{"formula": "tetragonal BaMoO4(112) deposited on rhombohedral Sb2TeSe2(0001)", "xc": "r2SCAN+rVV10", "work of separation per unit area [J/m²]": 0.366, "shortest film–substrate distance [Å]": 2.91, "interface dipole potential [eV]": 0.293}
{"formula": "tetragonal AlGaAs2(112) [zincblende (110)] deposited on cubic ErNiSb(110)", "xc": "r2SCAN+rVV10", "work of separation per unit area [J/m²]": 1.40, "shortest film–substrate distance [Å]": 2.37, "interface dipole potential [eV]": 0.904}
{"formula": "Fd-3m Ge(110) on Pnma LaGaO3(100)", "xc": "r2SCAN+rVV10", "work of separation per unit area [J/m²]": 1.42, "shortest film–substrate distance [Å]": 1.95, "interface dipole potential [eV]": 1.92}
{"formula": "tetragonal BaSe3(100) deposited on cubic BaF2(111)", "xc": "r2SCAN+rVV10", "work of separation per unit area [J/m²]": 0.534, "shortest film–substrate distance [Å]": 2.51, "interface dipole potential [eV]": 0.959}
{"formula": "defect chalcopyrite ZnAl2Se4(100) deposited on orthorhombic TiP2S6(100)", "xc": "r2SCAN+rVV10", "work of separation per unit area [J/m²]": 0.341, "shortest film–substrate distance [Å]": 2.30, "interface dipole potential [eV]": 0.369}
{"formula": "fcc Ag(111) deposited on tetragonal CsAgO(101)", "xc": "r2SCAN+rVV10", "remark": "this method failed a lab check: work of separation", "work of separation per unit area [J/m²]": 0.690}
{"formula": "hexagonal Hf2S(0001) deposited on trigonal CaI2(0001)", "xc": "r2SCAN+rVV10", "remark": "this method failed a lab check: work of separation", "work of separation per unit area [J/m²]": 0.306}
{"formula": "hexagonal Pr(0001) deposited on orthorhombic CaBr2(010)", "xc": "r2SCAN+rVV10", "remark": "this method failed a lab check: work of separation", "work of separation per unit area [J/m²]": 0.733}
{"formula": "bcc Li(110) deposited on L10 NbIr(100), coincidence cell 4", "xc": "r2SCAN+rVV10", "work of separation per unit area [J/m²]": 2.81, "shortest film–substrate distance [Å]": 2.57, "ΔΦ (Li relative to NbIr) [eV]": -1.14}
{"formula": "trigonal TiSe2(0001) deposited on tetragonal AgGaSe2(101)", "xc": "r2SCAN+rVV10", "remark": "this method failed a lab check: work of separation", "work of separation per unit area [J/m²]": 0.279}
{"formula": "fcc Au(111) deposited on cubic FeSi(110), coincidence cell 4", "xc": "r2SCAN+rVV10", "remark": "this method failed a lab check: work of separation", "work of separation per unit area [J/m²]": 2.67}
{"formula": "P63/mmc TiSe(10-10) on I41/amd HfSiO4(101)", "xc": "r2SCAN+rVV10", "remark": "this method failed a lab check: work of separation", "work of separation per unit area [J/m²]": 0.537}
{"formula": "fcc Ag(100) deposited on cubic RuSi(100)", "xc": "r2SCAN+rVV10", "remark": "this method failed a lab check: work of separation", "work of separation per unit area [J/m²]": 2.31}
{"formula": "β-KBiS2(11-20) deposited on rhombohedral GaF3(10-14)", "xc": "r2SCAN+rVV10", "work of separation per unit area [J/m²]": 0.925, "shortest film–substrate distance [Å]": 2.30, "interface dipole potential [eV]": -3.33}
{"formula": "fcc Pt(111) deposited on fcc Al(111), coincidence cell 2", "xc": "r2SCAN+rVV10", "work of separation per unit area [J/m²]": 4.74, "shortest film–substrate distance [Å]": 2.36, "ΔΦ (Pt relative to Al) [eV]": 1.70}
{"formula": "rhombohedral RbLuS2(0001) deposited on tetragonal CuInS2(101)", "xc": "r2SCAN+rVV10", "work of separation per unit area [J/m²]": 0.414, "shortest film–substrate distance [Å]": 3.32, "interface dipole potential [eV]": -3.87}